DFT results

tetragonal Ti3VC4 in I4/mmm; r²SCAN; average Bader volume of Ti: 7.6 Å³; average Bader volume of V: 7.9 Å³; average Bader volume of C: 11.9 Å³
triclinic C10H16CaCuO10 in P-1; r2SCAN+rVV10; average Bader volume of Ca: 11.8 Å³; average Bader volume of Cu: 11.7 Å³; average Bader volume of H: 5.6 Å³; average Bader volume of C: 6.9 Å³; average Bader volume of O: 16.1 Å³
Tl3AcSb2Te6 in C2/m; r2SCAN+rVV10; average Bader volume of Tl: 32.3 Å³; average Bader volume of Ac: 27.6 Å³; average Bader volume of Sb: 26.0 Å³; average Bader volume of Te: 41.6 Å³
hexagonal Y3Hf3CoTe2 in P-62m; r²SCAN; average Bader volume of Y: 17.2 Å³; average Bader volume of Hf: 22.4 Å³; average Bader volume of Co: 24.0 Å³; average Bader volume of Te: 35.4 Å³
SrCa11 in P4/mmm; r²SCAN; average Bader volume of Sr: 32.1 Å³; average Bader volume of Ca: 45.3 Å³
monoclinic SeBr2Cl3F6 in C2/m; r2SCAN+rVV10; average Bader volume of Se: 5.1 Å³; average Bader volume of Br: 31.9 Å³; average Bader volume of Cl: 30.8 Å³; average Bader volume of F: 15.1 Å³
cubic V6GaSb in Pm-3; r²SCAN; average Bader volume of V: 12.3 Å³; average Bader volume of Ga: 17.3 Å³; average Bader volume of Sb: 22.4 Å³
Sc2Ge5 in Pmmn; r²SCAN; average Bader volume of Sc: 11.3 Å³; average Bader volume of Ge: 21.3 Å³
orthorhombic AgPdSbO4 in Imma; r²SCAN; average Bader volume of Ag: 19.5 Å³; average Bader volume of Pd: 16.6 Å³; average Bader volume of Sb: 9.4 Å³; average Bader volume of O: 12.3 Å³
Mg3Ir2In3 in P-62m; r²SCAN; average Bader volume of Mg: 5.7 Å³; average Bader volume of Ir: 29.3 Å³; average Bader volume of In: 25.1 Å³
trigonal ordered Cs1.5Rb0.5TlH3 in P-3m1; r2SCAN+rVV10; average Bader volume of Cs: 39.8 Å³; average Bader volume of Rb: 27.3 Å³; average Bader volume of Tl: 38.2 Å³; average Bader volume of H: 13.6 Å³
hexagonal Co7Rh in P-6m2; r²SCAN; average Bader volume of Co: 10.7 Å³; average Bader volume of Rh: 14.5 Å³